{"formula": "anatase titania", "case": "N_O–Al_Ti pair, lowest-energy structure taken separately for each charge", "xc": "r2SCAN meta-GGA", "remark": "not checked against measurements", "Ω_rel for q = +4 with E_F at the valence-band maximum [Å³]": 16.6, "relaxation volume (charge state +4, electron reservoir at the CBM) [Å³]": 14.4, "gradient of formation energy against tensile biaxial strain, (001) plane, charge +4, p-type limit (E_F at VBM) [meV/%]": -78, "lowest slope of formation energy vs. tensile strain among defect orientations, uniaxial stress along [100], charge +4, Fermi level at the valence band maximum [meV/%]": -87, "strain coefficient of the formation energy (tension positive) for uniaxial loading along [100] with free lateral relaxation, most positive over orientations, charge +4, Fermi level at E_V [meV/%]": 23}